Simulation summary

| Formula | Space group | Method | net magnetic moment μ [Bohr magnetons per atom] |
|---|---|---|---|
| LiCa2ScC4 | Immm, orthorhombic | r²SCAN | 0.00 |
| Pb2IF3 | P4/nmm, tetragonal | r2SCAN+rVV10 | 0.00 |
| KCu3Se2 | C2/m | r2SCAN+rVV10 | 0.00 |
| ordered BSe0.5S0.5 | R3m, rhombohedral | r²SCAN | 0.00 |